{"formula": "Cd2V2O7", "sg": "C2/m", "case": "(110) surface, 16.6 Å film", "xc": "TPSS", "remark": "doubtful: it includes the strain energy of another functional's geometry", "surface energy [J/m²]": 0.35}
{"formula": "orthorhombic InSc2N3", "sg": "Immm, orthorhombic", "case": "(010) surface plane, 9.1 Å film", "xc": "DFT (PBEsol)", "E_vac − E_CBM [eV]": 3.00}
{"formula": "cubic WCo3", "sg": "Pm-3m, cubic", "case": "neutral carbon in an interstitial position (C_i), 32-atom cell, from the pure elements", "xc": "SevenNet-l3i5 (machine-learned potential)", "defect formation energy [eV]": 0.68}
{"formula": "monoclinic ZrTiSi2O8", "sg": "Pm, monoclinic", "case": "substitutional nitrogen impurity at the oxygen site (N_O) (site 5 of 6), 6.25% N", "xc": "DFT (PBEsol)", "unit-cell edge length a [Å]": 5.239, "b [Å]": 5.779, "unit-cell parameter c [Å]": 7.708, "⟨d⟩ from the doped site to its 2 NNs [Å]": 1.704, "atomic volume change ΔΩ/Ω0 [%]": 3.206}